First-principles data

## Ba1 La7 Mg5 Nb3 O24 (#1)
r2SCAN results
electronic band gap at the r2SCAN level without SOC: 3.64 eV

## H4 N1 O4 Tc1 (#88)
r2SCAN results
electronic band gap at the r2SCAN level without SOC: 3.80 eV

## Ag1 Br4 Cs1 Mg1 (#11)
r2SCAN results
electronic band gap at the r2SCAN level without SOC: 3.29 eV

## C₁₄H₂₄N₆Rb₂ (#2)
r2SCAN results
electronic band gap at the r2SCAN level without SOC: 0.78 eV

## Ba1 Nb2 O8 Sn1 (#12)
r2SCAN results
electronic band gap at the r2SCAN level without SOC: 4.73 eV

## Fr2AgCl5 (I4mm)
r2SCAN results
electronic band gap at the r2SCAN level without SOC: 0.53 eV

## As1 Li2 Na1 Se4 (#121)
r2SCAN results
electronic band gap at the r2SCAN level without SOC: 1.16 eV

## Be2 F8 In3 Na1 (#164)
r2SCAN results
electronic band gap at the r2SCAN level without SOC: 3.26 eV

## Rb2(N3)Br (P4/mbm)
r2SCAN results
electronic band gap at the r2SCAN level without SOC: 4.57 eV

## C13H15Cl4NO4 (P21)
r2SCAN results
electronic band gap at the r2SCAN level without SOC: 3.73 eV

## At2 Fr2 O1 Rb2 (#139)
r2SCAN results
electronic band gap at the r2SCAN level without SOC: 1.13 eV

## Ga1 La1 O4 Sr1 (#63)
r2SCAN results
electronic band gap at the r2SCAN level without SOC: 3.82 eV